First-principles data

- Dy2WO6 in C2/c: HSE06 hybrid DFT (remark: 4f levels left out) calculated min. direct gap 4.10 eV